Computed values

r2SCAN meta-GGA predicts that CdZnCuMgSe₄ (space group #82) (at 4 GPa) has a density of states within about 0.2 eV of the Fermi level of 0.624 states/eV per atom.